Simulation summary

Sc2V2O7 in C2/m, (010) surface, 8.9 Å film
functional: HISS
remark: doubtful: the cells may differ in a second way, such as a distortion that only some of them made, so their differences needn't come from the stated change
calculated band gap: 3.5 eV

Ta3WCu4Al4 in Cm
functional: PET-OMat-S (machine-learned potential)
B0: 169 GPa

Ti2SnO6 in P-31m, (11-20) surface, 10.0 Å film
functional: HSE06
calculated Eg^dir: 4.018 eV

cubic ScHfRuNi in F-43m, Co incorporated on the Ru sublattice, 1 in 8
functional: HSE06
substitutional energy: 1.6 eV

trigonal HfTa5C6 in P-3m1, neutral Hf-site vacancy, 48-atom cell
functional: r²SCAN
electronic density of states near the Fermi level (within about 0.4 eV): 0.277 states/eV per atom

Y3Co2Al9 in Immm, neutral Al vacancy (10-fold site), 28-atom cell, from the pure elements
functional: TM
remark: doubtful: it includes the strain energy of another functional's geometry
formation energy E_f: 2.1 eV

Sr2AgGa4Ge3 in C222
functional: r²SCAN
lattice parameter a: 6.462 angstrom
b: 6.546 angstrom
unit cell dimension c: 10.28 angstrom

Fe3Co4 in I4/mmm, neutral Co-on-Fe antisite (site 1 of 2), 35-atom cell
functional: GGA-PBEsol
electronic density of states near the Fermi level (within about 0.4 eV): 0.851 states/eV per atom
spin polarisation in the vicinity of the Fermi level: -58.85 %
total spin magnetic moment of the cell: 72.97 Bohr magnetons
maximum atom-resolved spin moment: 2.722 Bohr magnetons

hexagonal MgCu3Ga2 in P63/mmc, Sn incorporated on the Mg sublattice, 1 in 6
functional: r²SCAN
electronic density of states near the Fermi level (within about 0.4 eV): 0.288 states/eV per atom

trigonal RbKSn2Bi2 in P3m1, neutral native Bi interstitial, 24-atom cell, from the pure elements
functional: BLYP
formation energy E_f: 1.5 eV

Sc3PtGa5 in P-62m, (10-10) surface, 17.2 Å film
functional: GGA-PBEsol
calculated band gap: 0.0 eV

SrY3Zn4 in P4/mmm, neutral Y vacancy (site 2 of 3), 32-atom cell
functional: r²SCAN
electronic density of states near the Fermi level (within about 0.4 eV): 0.703 states/eV per atom